Computed values

r²SCAN run on H_i in a-In-Ga-Zn-O (In:Ga:Zn = 4:1:1), q = +1, H attached to an O that binds Zn at 2.06 Å, Zn at 2.15 Å and In at 2.25 Å, with the second-nearest O 2.21 Å from H (remark: a learned potential made the glass; this method's wavenumbers just missed their lab check) finished: harmonic vibrational frequency of the O-H stretch = 3620 1/cm, interatomic distance of the O–H bond = 0.973 Å, net Bader charge of H = 0.57 e
r²SCAN run on hydrogen interstitial in low-density a-InGaZnO4 with a density of 5.53 g cm⁻³, q = -1, O–H configuration, O bonds to Zn/Ga/In of 2.01/2.09/2.25 Å, second-shortest H–O distance 1.66 Å (remark: a learned potential made the glass; this method's wavenumbers just missed their lab check) finished: harmonic vibrational frequency of the O-H stretch = 3170 1/cm, interatomic distance of the O–H bond = 0.990 Å, net Bader charge of H = 0.60 e
r²SCAN run on interstitial H in amorphous In-Ga-Zn oxide (In:Ga:Zn = 1:1:2), charge -1, as a hydroxyl whose O is bonded to Ga at 1.85 Å, Zn at 1.97 Å, with the next O 1.65 Å from H (remark: a learned potential made the glass; this method's wavenumbers just missed their lab check) finished: harmonic vibrational frequency of the O-H stretch = 3085 1/cm, interatomic distance of the O–H bond = 0.996 Å, net Bader charge of H = 0.62 e
r²SCAN run on a-Ga-Zn-O (Ga:Zn = 1:1) containing an H_i defect, charge -1, H bonded to an O whose Zn neighbours lie at 1.89 and 1.98 Å, next O at 2.19 Å from the H (remark: a learned potential made the glass; this method's wavenumbers just missed their lab check) finished: harmonic vibrational frequency of the O-H stretch = 3674 1/cm, interatomic distance of the O–H bond = 0.970 Å, net Bader charge of H = 0.59 e
r²SCAN run on a-In-Zn-O (In:Zn = 1:2) containing an H_i defect, q = +1, H attached to an O that binds Zn at 2.07 Å, Zn at 2.13 Å and In at 2.36 Å, with the second-nearest O 1.97 Å from H (remark: a learned potential made the glass; this method's wavenumbers just missed their lab check) finished: harmonic vibrational frequency of the O-H stretch = 3652 1/cm, interatomic distance of the O–H bond = 0.968 Å, net Bader charge of H = 0.57 e
r²SCAN run on a-In-Ga-O (In:Ga = 2:1) containing an H_i defect, charge +1, H bonded to an O whose In neighbours lie at 2.12, 2.17, 2.34 Å, next O at 1.79 Å from the H (remark: a learned potential made the glass; this method's wavenumbers just missed their lab check) finished: harmonic vibrational frequency of the O-H stretch = 3108 1/cm, interatomic distance of the O–H bond = 0.998 Å, net Bader charge of H = 0.61 e
r²SCAN run on a-Ga2O3 with interstitial H, charge +1, H bonded to an O whose Ga neighbours lie at 1.87 and 2.22 Å, next O at 2.55 Å from the H (remark: a learned potential made the glass; this method's wavenumbers just missed their lab check) finished: harmonic vibrational frequency of the O-H stretch = 3711 1/cm, interatomic distance of the O–H bond = 0.969 Å, net Bader charge of H = 0.59 e
r²SCAN run on a-In-Zn-O (In:Zn = 1:3) containing an H_i defect, charge +1, H bonded to an O whose Zn neighbours lie at 1.97, 2.07, 2.15 Å, next O at 1.67 Å from the H (remark: a learned potential made the glass; this method's wavenumbers just missed their lab check) finished: harmonic vibrational frequency of the O-H stretch = 2920 1/cm, interatomic distance of the O–H bond = 1.006 Å, net Bader charge of H = 0.62 e
r²SCAN run on a-In-Ga-O (In:Ga = 3:1) containing an H_i defect, charge +1, hydroxyl O bonded to Ga at 2.05 Å and In at 2.20 and 2.47 Å, next O at 1.73 Å from H (remark: a learned potential made the glass; this method's wavenumbers just missed their lab check) finished: harmonic vibrational frequency of the O-H stretch = 3028 1/cm, interatomic distance of the O–H bond = 1.000 Å, net Bader charge of H = 0.61 e
r²SCAN run on H_i in a-In-Ga-Zn-O (In:Ga:Zn = 3:2:1), +1 charge state, Ga–OH–In hydroxyl, d(Ga–O) = 1.90 Å, d(In–O) = 2.21 Å, d(H···O) = 1.97 Å to the next O (remark: a learned potential made the glass; this method's wavenumbers just missed their lab check) finished: harmonic vibrational frequency of the O-H stretch = 3538 1/cm, interatomic distance of the O–H bond = 0.976 Å, net Bader charge of H = 0.61 e
r²SCAN run on interstitial H in amorphous In-Ga-Zn oxide (In:Ga:Zn = 3:1:2), charge +1, as a hydroxyl whose O is bonded to In at 2.13 Å, In at 2.16 Å, with the next O 2.07 Å from H (remark: a learned potential made the glass; this method's wavenumbers just missed their lab check) finished: harmonic vibrational frequency of the O-H stretch = 3591 1/cm, interatomic distance of the O–H bond = 0.973 Å, net Bader charge of H = 0.60 e
r²SCAN run on a-In-Zn-O (In:Zn = 2:1) containing an H_i defect, charge +1, H bonded to an O whose In neighbours lie at 2.25, 2.29, 2.32 Å, next O at 2.13 Å from the H (remark: a learned potential made the glass; this method's wavenumbers just missed their lab check) finished: harmonic vibrational frequency of the O-H stretch = 3618 1/cm, interatomic distance of the O–H bond = 0.971 Å, net Bader charge of H = 0.58 e
r²SCAN run on H_i in a-In-Ga-Zn-O (In:Ga:Zn = 2:2:1), charge +1, hydroxyl O bonded to Zn at 1.99 Å and In at 2.20 and 2.44 Å, next O at 1.52 Å from H (remark: a learned potential made the glass; this method's wavenumbers just missed their lab check) finished: harmonic vibrational frequency of the O-H stretch = 2693 1/cm, interatomic distance of the O–H bond = 1.018 Å, net Bader charge of H = 0.63 e
r²SCAN run on a-Ga-Zn-O (Ga:Zn = 1:2) containing an H_i defect, charge -1, hydroxyl O bonded to Ga at 1.92 Å and Zn at 2.12 and 2.34 Å, next O at 1.98 Å from H (remark: a learned potential made the glass; this method's wavenumbers just missed their lab check) finished: harmonic vibrational frequency of the O-H stretch = 3567 1/cm, interatomic distance of the O–H bond = 0.974 Å, net Bader charge of H = 0.60 e
r²SCAN run on H_i in a-In-Ga-Zn-O (In:Ga:Zn = 1:3:6), q = -1, H attached to an O that binds Zn at 2.02 Å, Zn at 2.08 Å and In at 2.41 Å, with the second-nearest O 2.18 Å from H (remark: a learned potential made the glass; this method's wavenumbers just missed their lab check) finished: harmonic vibrational frequency of the O-H stretch = 3554 1/cm, interatomic distance of the O–H bond = 0.976 Å, net Bader charge of H = 0.58 e
r²SCAN run on H_i in a-In-Ga-Zn-O (In:Ga:Zn = 10:1:1), charge -1, H bonded to an O whose In neighbours lie at 2.13 and 2.16 Å, next O at 1.68 Å from the H (remark: a learned potential made the glass; this method's wavenumbers just missed their lab check) finished: harmonic vibrational frequency of the O-H stretch = 3294 1/cm, interatomic distance of the O–H bond = 0.986 Å, net Bader charge of H = 0.60 e